First-principles data

r²SCAN+rVV10 predicts that a freestanding (001)-oriented ZrO2 thin film 6 cation layers thick, cut from the ferroelectric orthorhombic Pca2_1 phase (polar axis: c, cell: 1x2 (53 Å²), positive face: F⁻ added, negative face: F replaces O, 1 of each per cell) (remark: not checked against measurements; includes the effect of the field from its faces' net charge; rough, as the bare film leaves this phase) has an energy of reaction of HF with the clean slab to give surface charges and H2O, per charge pair (negative if downhill) of -0.969 eV.

r²SCAN on r²SCAN+rVV10 geometries predicts that a free-standing (111) slab of nonpolar orthorhombic (Pbcn) Hf0.5Zr0.5O2 with 5 cation layers (indexed using lattice parameters 4.9, 5.7 and 5.2 Å, Hf planes alternating with Zr planes, 2 O-to-NH exchange(s) per 48 Å² on each of the two surfaces) (remark: not checked against measurements; the bare film is only metastable; it may have no barrier to the lower form; only metastable) has a formation energy per NH replacing one O of the pristine slab, using NH3 and producing H2O (negative if favorable) of 1.241 eV.